{"formula": "Lu5Bi3S12", "sg": "P21/m", "xc": "r2SCAN+rVV10", "shear modulus [GPa]": 21, "Young's modulus [GPa]": 52}
{"formula": "FeAlN", "sg": "P4/nmm", "case": "(001) surface", "xc": "r2SCAN", "surface energy [J/m2]": 1.3}
{"formula": "V4O7", "sg": "P-1", "xc": "HSE06", "net moment [μB/atom]": 0.0}
{"formula": "ZnNa2H2Te", "sg": "Pnma", "xc": "r2SCAN+rVV10", "density [g/cm³]": 3.48, "energy above competing phases [meV/atom]": 34, "cohesive energy [eV/atom]": 2.37}